{"formula": "hexagonal ScV2B6", "sg": "No. 191", "case": "42% unlike-species pairs, P6/mmm ordering", "xc": "optB88-vdW", "remark": "doubtful: it includes the strain energy of another functional's geometry", "configurational energy relative to the ordered P6/mmm structure containing 50% unlike pairs [meV per atom]": -13.37}